Within GGA-PBEsol, Y2Sc3N5 in C2/m (+3% uniaxial strain along [100], other dimensions held) is found to have a mean nearest-neighbour distance of 2.255 angstrom, a shortest Y–neighbor distance in the first coordination shell of 2.344 angstrom and a longest Y–neighbour distance in the first coordination sphere of 2.434 angstrom.
Hf$_{2}$NbMo$_{2}$C$_{5}$ in I4/mmm (at the lattice parameters of Ta$_{2}$NbMo$_{2}$C$_{5}$) was studied in GGA-PBE, where its mean nearest-neighbour distance equals 2.194 angstrom and its mean bond length between the Hf site and its 6 nearest neighbours equals 2.236 angstrom.
Within r²SCAN, monoclinic barium bismuthate in C2/m (under biaxial strain of +1.5% in the (001) plane, other dimensions fixed) is found to have a mean nearest-neighbour distance of 2.281 angstrom, a shortest Bi–neighbor distance in the first coordination shell of 2.149 angstrom and a longest Bi–neighbour distance in the first coordination sphere of 2.330 angstrom.
SnGe$_{2}$N$_{4}$ in R3m (sheared by +2.4% between the [1$\bar{1}$00] and [11$\bar{2}$0] axes) was studied in GGA-PBEsol, where its mean nearest-neighbour distance equals 1.977 angstrom, its shortest N–neighbor distance in the first coordination shell equals 1.910 angstrom and its longest N–neighbour distance in the first coordination sphere equals 2.141 angstrom.
Within GGA-PBEsol, Sr2CaMoO6 in Fm-3m (on the lattice of Ba2CaMoO6) is found to have a mean nearest-neighbour distance of 2.164 angstrom and a mean bond length between the Sr site and its 12 nearest neighbours of 2.962 angstrom.
Within GGA-PBE, CoPtPdZn in Pmm2 (+2% biaxial strain in the (100) plane, other dimensions held) is found to have a mean nearest-neighbour distance of 2.682 angstrom, a shortest Pd–neighbor distance in the first coordination shell of 2.712 angstrom and a longest Pd–neighbour distance in the first coordination sphere of 2.913 angstrom.
Within GGA-PBE, Ta2MoC3 in I4/mmm (-3% uniaxial strain along [100], other dimensions held) is found to have a mean nearest-neighbour distance of 2.175 angstrom, a shortest Mo–neighbor distance in the first coordination shell of 2.187 angstrom and a longest Mo–neighbour distance in the first coordination sphere of 2.254 angstrom.
Within r²SCAN, SnSi$_{3}$C$_{2}$Ge$_{2}$ in Pmm2 (under biaxial strain of +2.4% in the (001) plane, other dimensions fixed) is found to have a mean nearest-neighbour distance of 2.160 angstrom, a shortest Si–neighbor distance in the first coordination shell of 1.988 angstrom and a longest Si–neighbour distance in the first coordination sphere of 2.344 angstrom.
Ba$_{2}$CaTi$_{3}$O$_{9}$ in Cmmm (sheared by +3.6% between the [001] and [100] axes) was studied in GGA-PBEsol, where its mean nearest-neighbour distance equals 2.111 angstrom, its shortest Ti–neighbor distance in the first coordination shell equals 1.942 angstrom and its longest Ti–neighbour distance in the first coordination sphere equals 1.998 angstrom.
Within r²SCAN, tiemannite (mercury selenide) (under biaxial strain of +1.5% in the (001) plane, other dimensions fixed) is found to have a mean nearest-neighbour distance of 2.704 angstrom, a shortest Hg–neighbor distance in the first coordination shell of 2.704 angstrom and a longest Hg–neighbour distance in the first coordination sphere of 2.704 angstrom.
SnSiO4 in Cmmm (-1.5% biaxial strain in the (001) plane, other dimensions held) was studied in GGA-PBEsol, where its mean nearest-neighbour distance equals 1.825 angstrom, its shortest Si–neighbor distance in the first coordination shell equals 1.741 angstrom and its longest Si–neighbour distance in the first coordination sphere equals 1.861 angstrom.
A sheet of GeSe (germanium selenide) (uniaxial strain of +2% in the sheet plane, transverse to the shortest primitive vector, no Poisson relaxation) was studied in GGA-PBEsol, where its mean nearest-neighbour distance equals 2.506 angstrom, its vertical distance between the top and bottom atoms equals 2.620 angstrom, its shortest Se–neighbor distance in the first coordination shell equals 2.506 angstrom and its longest Se–neighbour distance in the first coordination sphere equals 2.660 angstrom.